Calculated properties

At the r²SCAN level, MgIrRhAl (space group F-43m, #216) (+3% biaxial strain in the (001) plane, other dimensions held) shows a DOS near EF (about ±0.2 eV) of 0.264 states/eV per atom, a Fermi-surface average of vF of 9.447 10⁵ m/s, a strain energy Es of 32.02 meV atom⁻¹ and an average in-plane stress (tensile positive) of 11.64 GPa.

According to LAK, MoSi2-type Ti2Pd (space group I4/mmm) (+1% uniaxial strain along [001]) has a DOS near EF (about ±0.2 eV) of 0.599 states/eV per atom and a Fermi-surface average of vF of 4.473 10⁵ m/s.

According to PBEsol, Ti3Cr2C2N3 (space group R3m) has a formation energy from the elements of -1.0 eV atom⁻¹.

At the vdW-DF3-opt2 level, OF2 (space group Fm-3m, #225) shows a DOS near EF (about ±0.2 eV) of 2.000 states/eV per atom, a Fermi-surface average of vF of 1.270 10⁵ m/s and a ΔE relative to Pnma of 1183 meV atom⁻¹.

At the PBEsol level, NbMoPt6 (space group P4/mmm) shows a volume per atom of 15 A^3/atom.

According to rev-vdW-DF2, MnFe2Co4Pt2 (space group P3m1, #156) has a magnetic moment of 1.5 μB/atom.

According to MACE-MPA-0 (machine-learned potential), Ta2Cr3C2N3 (space group P3m1, #156) has a volume per atom of 10 A^3/atom.

According to HSE12s, NbRhAu (space group I4mm, #107) has a DOS near EF (about ±0.2 eV) of 0.480 states/eV per atom and a Fermi-surface average of vF of 4.484 10⁵ m/s.